At the r2SCAN+U level, LiCo3O5 (Cm) (remark: without LO-TO splitting) shows a highest zone-center phonon frequency of 699 cm-1.

According to phonons alone in PBEsol, at 300 K, Ti4HgInC2 (P-6m2) has a mean free path of electrons at 300 K of 10.5 nm.

According to r2SCAN+rVV10, RbMg2BiTe (I4mm) has a formation energy of -0.8 eV/atom.

According to r2SCAN+rVV10, GaPSeS3 (P2_1/c) has a volume of 24 Å³/atom.

At the r2SCAN+rVV10 level, Mg2RuH4 (Cmcm) shows a calculated least direct gap of 2.18 eV.

At the r2SCAN with spin-orbit coupling level, BiAuO2 (P2_1/m) shows an inversion energy by r2SCAN (negative if inverted) of 1.67 eV.

At the r2SCAN, of the electrons alone, at long wavelengths level, La2GeI2 (P-3m1) shows a birefringence of 1.275 and a refractive index of 3.236.

According to a learned potential, harmonic, on a structure that the potential relaxed and DFT didn't, SnB2O3F2 (P3) (element: Sn) has a lowest optical phonon at Γ (negative if imaginary) by a learned potential of 91 cm⁻¹, a highest phonon at Γ without the LO shift by a learned potential of 1074 cm⁻¹, a lowest phonon among the waves that double the cell (negative if imaginary) by a learned potential of 48 cm⁻¹, a most imaginary phonon (negative, or 0 if there is none) by a learned potential of 0 cm⁻¹, a top of the phonon spectrum by a learned potential of 1236 cm⁻¹ and a mean phonon frequency by a learned potential of 520 cm⁻¹.

According to PBEsol, Ni2ZnSi (Fm-3m) has a phonon-limited resistivity at 300 K of 10 μΩ cm.

At the a relaxation time of 10 fs in r2SCAN with spin-orbit coupling level, TbZnSbTe (P3m1) (temperature: 300, doping: 20) shows a peak power factor with electrons at 300 K for 10 fs of 14.4 μW/(cm K²) and a peak power factor with holes at 300 K for 10 fs of 4.1 μW/(cm K²).

At the an independent-particle absorption spectrum (r2SCAN+rVV10, shifted to HSE06's gap) level, K4HgP2 (R-3m) shows an electronic permittivity by independent particles of 5.19, a spread of the onset of absorption between polarisations of 0.10 eV and a calculated height of the onset of absorption above the band gap of 0.59 eV.

At the an independent-particle absorption spectrum (r2SCAN, shifted to HSE06's gap) level, Na2Ba2UO2S4 (P-1) (remark: by direct transitions alone, 0.24 eV above the indirect gap) shows a photon energy at which absorption reaches 1 per μm of 2.80 eV.

According to a learned potential, on a structure that the potential relaxed and DFT didn't, Zr3MoSb2 (P-4m2) has a volume by a learned potential, on a structure that it relaxed and DFT didn't of 20.83 Å³ per atom, a formation energy by a learned potential, on a structure that it relaxed and DFT didn't of -0.609 eV per atom and an energy above rivals by a learned potential, on a structure that it relaxed and DFT didn't of 87 meV per atom.

According to r2SCAN, MgPdSn (P-62m) has a density of 7.31 g/cm³, an energy above competing phases of 31 meV/atom, a cohesive energy of 3.54 eV/atom and a states at Fermi level of 0.28 per eV per atom.

According to r2SCAN, La2C2I (C2/c) has a formation energy of -0.9 eV/atom.

Experiment gives Sb2O3 (phase not stated) a formation enthalpy of -690.2 kJ/mol (298 K). According to r2SCAN+rVV10, Sb2O3 (P2_1/c) has a formation energy of -1.4 eV/atom.

According to PBE, Mg6Pd (I4/mmm) has a calculated band gap of 0.0 eV.

In the lab, HgS (P3221) shows a density of 8.17 g/cm³ (α (red)). In the lab, HgS (F-43m) shows a cohesive energy of 95 kcal/mol (four-coordinate structure). At the r2SCAN+rVV10 level, cinnabar (HgS) shows a density of 8.11 g/cm³, an energy above competing phases of -158 meV/atom and a cohesive energy of 2.15 eV/atom.

Experimentally, PbCl2 (Pnma) has a formation enthalpy of -359 kJ/mol (orthorhombic). At the r2SCAN+rVV10 level, orthorhombic PbCl2 shows a formation energy of -1.5 eV/atom.

At the r2SCAN level, CsPt4Si4 (I422) shows a volume of 19 Å³/atom.

At the r2SCAN+rVV10 level, Ba2CaI3Cl3 (P31m) shows a density of 4.41 g/cm³, an energy above competing phases of 59 meV/atom and a cohesive energy of 4.12 eV/atom.

According to r2SCAN, LiMg (Fd-3m) has a net magnetic moment of 0.0 μB/atom.

As measured, HgAl2S4 (I-4) has a density of 4.11 g/cm³ (tetragonal, chalcopyrite type, X-ray density). At the r2SCAN level, HgAl2S4 (I-4) shows a density of 3.99 g/cm³, an energy above competing phases of -32 meV/atom and a cohesive energy of 3.77 eV/atom.

At the a constant relaxation time in r2SCAN with spin-orbit coupling level, PdBr2 (C2/c) (temperature: 600, doping: 21) shows a Seebeck coefficient with 10²¹ electrons per cm³ at 600 K from the bands alone of -109 μV/K and a Seebeck coefficient with 10²¹ holes per cm³ at 600 K from the bands alone of 154 μV/K.